Crystal	Space group	Case	Functional	Remark	Calculated smallest direct gap [eV]
ordered GeS$_{0.25}$Se$_{0.75}$	#36	sheet, 1 layer	HLE16	-	1.759
Fr$_2$Zn$_2$Te$_3$(010) surface	#12	4.5 Å film	HSE06	doubtful: the cells may differ in a second way, such as a distortion that only some of them made, so their differences needn't come from the stated change	2.759
Na3ScF6	P21/c	(001) surface, 12.2 Å film	LDA	-	6.332
Mg$_2$PbS$_3$(11-20) surface	#164	7.6 Å film	HSE06	-	2.429